DFT results

| Formula | Method | Remark | Result |
|---|---|---|---|
| CaCN2(01-12)/rhombohedral GeTe(11-20) interface | r2SCAN+rVV10 with HSE06 band edges | - | Ev(CaCN2) - Ev(GeTe) -1.57 eV; Ec(CaCN2) - Ec(GeTe) 2.57 eV |
| t-HfO2(001)/Nd2O3(01-11) interface | r2SCAN+rVV10 with HSE06 band edges | 4f levels left out | Ev(HfO2) - Ev(Nd2O3) -1.02 eV; Ec(HfO2) - Ec(Nd2O3) 0.02 eV |